When a P$_{\mathrm{Zr}}^{0}$ center (site 3 of 3) in Zr$_5$P$_2$Se$_4$ (No. 12) (33-atom cell, μ$_i$ = μ$_i$(pure element)) is calculated with rVV10, the defect formation energy is 3.5 eV.